DFT results

| Formula | Space group | System | Method | Remark | Result |
|---|---|---|---|---|---|
| Ta (tantalum metal) | #229 | Ta-site Zr impurity at the screw dislocation (b = 1/2⟨111⟩), b = 1/2⟨111⟩, ξ ∥ ⟨111⟩, defect repeated periodically every 8.5 Å along the line | RPBE on PBEsol geometries | the same calculation in r2SCAN missed its lab check | defect–dislocation interaction energy, with attraction counted as positive 0.20 eV |
| the aqueous cleavage of the Si-O bond of Si(OH)3-OSiH3 (a cluster model of SiO2) by HF with H3PO4 | - | 3 further explicit waters, etchant at 1 mol/L, its parts already together, associative path | LC-ωPBE-D3(BJ)/SMD//B3LYP-D4 | this method missed its lab check | Gibbs free energy of the second intermediate (adduct) relative to the separated reactants at 25 °C 28.7 kJ/mol |
| non-crystalline In–Ga–Zn oxide with [In]:[Ga]:[Zn] = 1:3:6 | - | O atom (neighbours Ga at 1.84 Å (which has 4 O), Zn at 1.84 Å (3 O), Ga at 1.87 Å (4 O); 3.2 Å from the defect) at an O vacancy (charge +2; the missing O was bonded to 2 Ga and 1 Zn; nearest metals Ga at 1.8 Å, Zn at 1.9 Å, Ga at 2.7 Å, In at 3.1 Å and Zn at 3.1 Å) | r²SCAN ΔSCF | not checked against measurements; a learned potential made the glass; without the cell's charged background, about 0.2 eV higher per unit of positive charge | ΔE_B(O 1s) with respect to the pristine-film O average 0.77 eV |
| amorphous In-Ga-Zn oxide (In:Ga:Zn = 2:1:2) | - | O atom (bonded to 2 Ga and 1 Zn; 2.15 Å from the defect) at an O vacancy holding two H (charge +2; as one H on metal and a hydroxyl; the missing O was bonded to 3 In and 1 Zn; nearest metals Zn at 1.9 Å, In at 2.1 Å, In at 2.2 Å, Ga at 3.7 Å and In at 3.8 Å) | HSE06 on r²SCAN geometries | such values missed their lab check; a learned potential made the glass | ¹⁷O quadrupole coupling C_Q (eQV_zz/h) 3.85 MHz |